Calculations on a defect pair of Si substituting for Hf and Ta substituting for Hf in HfZrO₄ (space group #7) (polar orthorhombic phase, Hf and Zr in alternate (001) planes, charge +1, C1 symmetry, local vibrational mode: the highest of 3, mainly a stretch of O-Si) with r²SCAN (remark: its lab check passed, but had no case like this) yield an ω_harm of 885 cm^-1, a harmonic wavenumber for ²⁸Si → ³⁰Si isotopic substitution at the Si atom of the defect of 875 cm^-1 and a harmonic vibrational frequency with ¹⁸O substituted for ¹⁶O at an O site 1.64 Å from the defect Si atom of 854 cm^-1.
Calculations on a defect pair of Ti substituting for Ga and an O monovacancy in monoclinic Ga₂O₃ (mean bond lengths 2.00 Å to the 6 O neighbours of the Ga site and 1.87 Å to the 3 Ga neighbours of the O site, net magnetization 1 μB at charge +2 and 0 μB at charge +1, metastable configuration of charge +2) with HISS + one-dimensional multiphonon theory with HSE06 coupling (remark: one charge is never the lowest (negative U); the pair isn't bound at some charges; the host also self-traps holes; the repulsion is overstated; such values missed their lab check badly, and real capture can be far faster) yield a direct multiphonon-emission cross section for valence-band hole capture at 300 K, q = +1 of 5.2e-22 cm².